Ti₆CN (space group C2/m, no. 12) by r2SCAN meta-GGA => PDOS(E_F) of titanium 3d orbitals per eV per atom of Ti 0.80, PDOS(E_F) of carbon 2p orbitals per eV per atom of C 0.079, PDOS(E_F) of nitrogen 2p orbitals per eV per atom of N 0.047
La₅Se₇ (space group C2/m, no. 12) by r2SCAN+rVV10 => PDOS(E_F) of lanthanum 5d orbitals per eV per atom of La 0.29, PDOS(E_F) of lanthanum 4f orbitals per eV per atom of La 0.050, PDOS(E_F) of selenium 4p orbitals per eV per atom of Se 0.017